DFT results

We ran r²SCAN on a gallium dopant on a silicon site next to a magnesium dopant on a silicon site (Ga_Si–Mg_Si) in 4H-CSi (4H polytype, charge 0, Cs symmetry, local vibrational mode: the 2nd highest of 3, mostly of atoms other than the defect's Mg, in a phonon gap) and found that its share of the mode's kinetic energy (on a C 2.12 Å from the defect's Mg) is 0.39, its share of the mode's kinetic energy (on a C 2.15 Å from the defect's Mg) is 0.22 and its share of the mode's kinetic energy (on the defect's Mg) is 0.03. We ran r²SCAN on interstitially incorporated In in amorphous CaMgSi2O6 (charge +1, mean over cells' lowest sites) (remark: this method missed its lab check; a learned potential made the glass) and found that its distance from In to its nearest atom is 2.34 Å. We ran r2SCAN+rVV10 on the band of the symmetric N-H stretch of weakly hydrogen-bonded NH2 bonded to Si (one mode per cell) at the reacting site after the step N-H* + SiMe3Cl → N-SiMe3* + HCl on β-Si3N4(0001) with 6.0 NH2 and 6.0 NH per nm² (1.5 nm² cell) (remark: the product may have lower forms) and found that its hydrogen-bond length from H to C or N is 2.35 Å. We ran HSE06 on r2SCAN geometries on Br-doped wurtzite CdS (P6₃mc) with Br on 2.78% of the S sites (5.5×10²⁰ cm⁻³) (periodic array of neutral dopants, at the undoped r2SCAN+rVV10 lattice, no spin-orbit coupling) (remark: not checked against measurements) and found that its number of free electrons per dopant is 1 and its theoretical band gap of the undoped host is 2.215 eV. When a C atom (in C4H10Ga; bonded to 3 H and C; C-C 1.53 Å) of the adsorbed product of the step O-H* + GaEt3 → O-GaEt2* + C2H6 on hydroxylated (010) face of beta-Ga2O3 bearing 5.8 terminal and 5.8 bridging OH groups per square nanometer (coverage 0.73 per nm²) is calculated with r2SCAN+rVV10 (remark: the product may have lower forms), the shortest bond length C-H is 1.09 Å, the longest bond length C-H is 1.10 Å and the height above the adsorbate-free surface's top heavy atom is 1.3 Å. When Zn-doped 3C-SiC (F-43m) with 6.25% of the C sites substituted (3.0×10²¹ cm⁻³) (periodic array of neutral dopants, at the undoped r2SCAN lattice, no spin-orbit coupling) is calculated with TASK on r2SCAN geometries (remark: not checked against measurements; the valence band edge is ill-defined), the mean energy of the minority-spin Zn p level in the conduction band (above the valence band edge) is 2.13 eV, the bottom of the minority-spin Zn p level in the conduction band (above the valence band edge) is 1.93 eV, the top of the minority-spin Zn p level in the conduction band (above the valence band edge) is 2.40 eV, the filling of the minority-spin Zn p level in the conduction band is 0.0 % and the share on Zn of the minority-spin Zn p level in the conduction band is 29 %. When Zr(NEtMe)4 adsorbed on bare rutile SnO2(110) (coverage 0.58 per nm², intact) is calculated with rev-vdW-DF2//r2SCAN+rVV10 (remark: not checked against measurements; the gap nearly closes, so it's sensitive to the cell and method; depends on the slab's thickness; at best metastable, as a reacted form is lower in r2SCAN+rVV10), the adsorption energy (negative if bound) is -2.92 eV. We ran ωB97M-V//ωB97X-D3(BJ) on the vapor-phase ligand metathesis of Sn(CH3)Cl3 with Al(CH3)3 giving Sn(CH3)2Cl2 and Al(CH3)2Cl (remark: not checked against measurements) and found that its reaction enthalpy at 298 K is -83.8 kJ/mol, its Gibbs energy of reaction at 100 °C and 1 bar is -87.3 kJ/mol, its Gibbs energy of reaction at 200 °C and 1 bar is -88.5 kJ/mol, its Gibbs energy of reaction at 300 °C and 1 bar is -89.6 kJ/mol and its Gibbs energy of reaction at 400 °C and 1 bar is -90.8 kJ/mol.